DFT results

* pristine Pd(111), surface Pd atom (bonded to 9 Pd, and to 2 C of the adsorbate; 0.1 Å above the adsorbate-free surface's top heavy atom; one of 2 alike) beside intact adsorbed pyridine, adsorbate coverage of 0.95 per nm²: r²SCAN+rVV10 length of the shortest palladium–palladium bond 2.70 Å, d_max(Pd–Pd) 2.95 Å, length of the Pd-C bond to the adsorbed species 2.21 Å